First-principles data

compound, space group, method, computed least direct gap [eV], observed
chalcopyrite CGSe, "I-42d, #122", HSE, 1.36, band gap = 1.68 eV (bulk)